Simulation summary

Within optB88-vdW//rev-vdW-DF2, the cleavage of HF* to F* + H* on Mo(110) with a preadsorbed C adlayer of areal density 11.6 nm⁻² (slab area 1.12 × 10⁻¹⁴ cm² per cell) (remark: the same calculation in rev-vdW-DF2 missed its lab check on clean surfaces' barriers; the surface itself rearranges; the layer rearranges into a lower form than its reference; the layer has a lower arrangement that the search missed; counts from the reactant's rearranged layer; the search may have missed a lower arrangement of the layer; may include a further rebuilding of the surface) is found to have a reverse activation barrier from the separately adsorbed products of 2.23 eV.